First-principles data

- gallium telluride (GaTe), 2D slab: SevenNet-0 (machine-learned potential) mean in-plane Young's modulus of the sheet 47.82 N/m
- Sn₄N₄Cl₃Br, 2D slab: PBEsol mean in-plane Young's modulus of the sheet 122.6 N/m
- HfSSe, 2D slab: PBEsol mean in-plane Young's modulus of the sheet 75.37 N/m
- MoSSe, sheet: Stillinger-Weber (force field) mean in-plane Young's modulus of the sheet 96.59 N/m
- Sn₂SSe, 2D slab: PET-OMat-S (machine-learned potential) mean in-plane Young's modulus of the sheet 27.15 N/m
- Ge₂SSe, 2D slab: PBE mean in-plane Young's modulus of the sheet 22.80 N/m
- platinum disulfide (PtS₂), 2D slab: SevenNet-l3i5 (machine-learned potential) mean in-plane Young's modulus of the sheet 57.62 N/m
- aluminum nitride (AlN), 2D slab: PBE mean in-plane Young's modulus of the sheet 114.1 N/m
- CdBr2, sheet: PBEsol mean in-plane Young's modulus of the sheet 25.71 N/m
- SnSSe, 2D slab: PET-OMat-S (machine-learned potential) mean in-plane Young's modulus of the sheet 56.82 N/m
- antimony trisulfide (Sb₂S₃), 2D slab: PBEsol mean in-plane Young's modulus of the sheet 73.72 N/m
- tungsten disulfide (WS₂), 2D slab: r²SCAN mean in-plane Young's modulus of the sheet 148.2 N/m
- SbRhS₄, 2D slab: PBEsol mean in-plane Young's modulus of the sheet 75.12 N/m
- bismuth chloride (BiCl₃), 2D slab: MACE-MPA-0 (machine-learned potential) mean in-plane Young's modulus of the sheet 8.10 N/m
- indium monoselenide (InSe), 2D slab: PET-MAD-S 1.6 (machine-learned potential) mean in-plane Young's modulus of the sheet 49.91 N/m
- WMoSe₄, 2D slab: PBE+U mean in-plane Young's modulus of the sheet 106.0 N/m
- ZrSSe, 2D slab: PBE mean in-plane Young's modulus of the sheet 69.25 N/m
- TiSSe, 2D slab: PET-OMat-S (machine-learned potential) mean in-plane Young's modulus of the sheet 57.74 N/m
- Bi₂SeTe₂, 2D slab: PBEsol mean in-plane Young's modulus of the sheet 53.73 N/m
- tin diselenide (SnSe₂), 2D slab: PBEsol mean in-plane Young's modulus of the sheet 60.73 N/m
- SnBiSbS₄, 2D slab: PET-OMat-S (machine-learned potential) mean in-plane Young's modulus of the sheet 66.88 N/m